| crystal | method | threshold for impact ionisation by electrons [eV] |
|---|---|---|
| 1.4 µm of GaIn3P4, doped to 2.2e16 cm⁻³ | golden-rule ionisation rates on PBE orbitals with energies matched to HSE06 | 3.45 |
| Al3InAsP3 (thickness 0.7 um, dopant conc. 1E+15 cm-3) | golden-rule ionisation rates on PBE orbitals with energies matched to HSE06 | 3.86 |